Computed values

With r²SCAN, we obtain for the (001) surface of Y3ScAl4 (P4/mmm) (ending in Y over Al and Sc) an E_vac − EF of 3.45 eV. With r²SCAN, we obtain for a F–In defect pair (F_O–In_Sn) in α-tin monoxide (P4/nmm) a pairing energy (F_O• + In_Sn′ → (F_O-In_Sn)×, positive if bound) of 0.37 eV.